Simulation summary

optB88-vdW//rev-vdW-DF2 run on bond scission in adsorbed SiBr3CH3 yielding SiBr2CH3* + Br* on the Si/Ti-terminated (131) plane of the C54 polymorph of TiSi2 (Miller indices for a < b < c) (remark: not checked against measurements) finished: reaction energy for separately adsorbed reactants and products = -2.33 eV
RPBE//r2SCAN+rVV10 run on monoclinic ZrO2(001) carrying 7.5 bridging OH groups per nm², etch step *Zr + *OH + HF(g) + NH3(g) → *Zr-F + H2O(g) + NH3(g) (HF turning OH into H2O, with NH3 as the proton's relay), 1.07 nm² slab model (remark: not checked against measurements; the product is barely a minimum) finished: final-state energy relative to the separated reactants (products still adsorbed) = -0.71 eV
r2SCAN+rVV10 run on Si0.5Ge0.5(100)-(2×1), with one H on each dimer atom, etch step (*Ge)(*Si)Si(OH)2 + H2O(g) + H2O(g) → (*Ge)Si(OH)3 + *SiH + H2O(g) (H2O breaking the Si-Si back bond, with a second H2O as the proton's relay; once the site has reacted with 1 H2O), at the Si that starts bonded to O at 1.64, O at 1.65, Si at 2.36 and Ge at 2.41 Å, whose 2.36 Å bond breaks, 1.22 nm² cell (remark: not checked against measurements; one random arrangement of the alloy; other bonds change too) finished: overall reaction energy (isolated reactants to isolated products) = -0.88 eV, final-state energy relative to the separated reactants (products still adsorbed) = -2.31 eV, E_des of the gaseous product = 1.43 eV
rev-vdW-DF2 run on SiHI3* → SiHI2* + I* on Si-terminated HfSi(210) (b < c < a) (remark: not checked against measurements; an adsorbate has partly split) finished: reaction energy for separately adsorbed reactants and products = -0.89 eV
r2SCAN+rVV10 run on non-crystalline HfAl2O5, reaction Al-O + H2 → Al-H + H-O of one molecule with one Al-O bond, local geometry of one site selected for a low transition state: Al–O 1.66 Å, Al–O–Al 139°, 4 O nearest neighbours at the attacked Al, 2 Al at the leaving O (remark: this method missed its lab check on reaction energies; a learned potential made the glass; other bonds change too; the search is unsure in glasses with a metal; the attacked bond doesn't fully break) finished: ΔE_r with respect to the isolated gas molecule and the empty glass host (exothermic if < 0) = 1.00 eV
r2SCAN+rVV10 run on otherwise clean AlAs(001)-c(4×4)β, reaction C2H5* → H* + C2H4(g) (β-hydride elimination; the group's β H atom goes to the As atom that bore the alkyl) at the two atoms of one dimer (As-C2H5 and bare As), at the center dimer of a dimer block, 1.28 nm² supercell (remark: not checked against measurements; other bonds change too; the surface rearranged as it relaxed) finished: ΔE_rxn (separated products) = 1.43 eV, reaction energy with products still adsorbed = 1.19 eV, ΔE_des of the gaseous product = 0.24 eV
optB88-vdW//rev-vdW-DF2 run on reaction Al(CH3CH(CH2)CH3)3Cl* → Al(CH3CH(CH2)CH3)2Cl* + CH3CH(CH2)CH3* on Al/Cu-terminated θ-CuAl2(101) (remark: this method puts whole depositions too far uphill) finished: reaction energy for separately adsorbed reactants and products = -0.75 eV
rev-vdW-DF2 on r2SCAN+rVV10 geometries run on non-crystalline Hf2Si2O5N2, reaction Hf-O + HBr → Hf-Br + H-O of one molecule with one Hf-O bond, cleavage of one typical 2.09 Å bond between the attacked Hf (bonded to 5 O, 2 N) and O (bonded to 3 Hf, at 99° and 132° to the cleaved bond) (remark: the same calculation in r2SCAN+rVV10 missed its lab check on reaction energies; a learned potential made the glass; other bonds change too; the search is unsure in glasses with a metal; the molecule splits at another bond first; the attacked bond doesn't fully break) finished: ΔE_r with respect to the isolated gas molecule and the empty glass host (exothermic if < 0) = 1.87 eV
r2SCAN+rVV10//rev-vdW-DF2 run on surface reaction SiHCl3* → SiHCl2* + Cl* over NiSi(111) (Ni/Si termination) at an acac coverage of 1.9 per nm², 1.54 nm² cell, acac: acetylacetonate (remark: not checked against measurements) finished: reaction energy for separately adsorbed reactants and products = -1.33 eV
RPBE//r2SCAN+rVV10 run on silicon (001)-2x1 passivated with hydrogen except at the sites involved, reaction C3H7* → H* + C3H6(g) (β-hydride elimination; the group's β H atom goes to the Si atom that bore the alkyl) at the two atoms of one dimer (Si-C3H7 and Si-H), lateral cell size 2.36 nm² (remark: not checked against measurements) finished: reaction energy to the separated products = 0.87 eV, ΔE_rxn to the adsorbed products, prior to product desorption = 0.97 eV, energy required to desorb the gaseous product = -0.10 eV
rev-vdW-DF2 run on the reaction CH3C(CH3)CH3* → CH3C(CH2)CH3* + H* on Al/Ru-terminated RuAl(110) (remark: not checked against measurements) finished: reaction energy for separately adsorbed reactants and products = -0.82 eV
optB88-vdW//rev-vdW-DF2 run on reaction MoH2Cp2* → MoH2(cyclo[CCHCHCHCH])(Cp)* + H* on Mo/Si-terminated tetragonal MoSi2(110) (remark: this method puts whole depositions too far uphill; an adsorbate's ring lies on the surface, and has nearly left its metal) finished: reaction energy for separately adsorbed reactants and products = -0.66 eV